Task: estimate the transition-state theory on HSE06-D3(BJ)//r2SCAN+rVV10 result for the reaction MoOCl4 → MoOCl4(Cl)* (in which the surface's Si-Cl bond parts, with what it took from the surface in brackets) on α-cristobalite SiO2(101) with 4.9 Cl per nm² (1.63 nm² cell, gas at 10 Pa) (remark: r2SCAN+rVV10 missed its lab check on sticking probabilities).
Answer: Arrhenius activation energy referenced to the adsorbed state at 250 °C 1.50 eV, log10[k(250 °C)/s⁻¹] for the adsorbed precursor state reacting -3.0, log10(k_rev/s⁻¹) at 250 °C 2.5 and log10(r_fwd / s⁻¹) per site at 250 °C, reverse reaction neglected -11.0

Task: estimate the transition-state theory on optB88-vdW//r2SCAN+rVV10 result for the reaction Ru(tmm)(CO)3 → Ru(tmm)(CO)2* + CO (Ru(tmm)(CO)3 = tricarbonyl(trimethylenemethane)ruthenium) at a full inhibitor layer of (dimethylamino)trimethylsilane (bound by SiMe3(NMe2) + H* → SiC3H9* + C2H7N; 3.1 per nm²) on hydroxylated monoclinic HfO2(-111), with 2.3 terminal OH and 2.3 bridging OH per nm² (1.31 nm² cell, gas at 10 Pa) (remark: not checked against measurements; from a constrained structure, not a true saddle; with estimated vibrations).
Answer: Arrhenius activation energy referenced to the adsorbed state at 250 °C 4.85 eV, log10[k(250 °C)/s⁻¹] for the adsorbed precursor state reacting -33.9 and base-10 logarithm of the reactive sticking coefficient, 250 °C -47.3